According to MACE-MPA-0 (machine-learned potential), monoclinic YSc2AlN4 (space group #10) (remark: doubtful: the cell and its end members may not have kept one structure) has an alloy formation enthalpy from the Cmmm parent compounds YSc3N4 and YAl3N4 of 77.14 meV atom⁻¹.